compound, space group, theory, mass density [g cm⁻³], E_coh per atom [eV atom⁻¹]
Ac2CuTcO6, "P-1, no. 2", DFT-r2SCAN, 8.94, 5.98
SrHg(CO3)2, P21/c, DFT-r2SCAN, 4.79, 5.20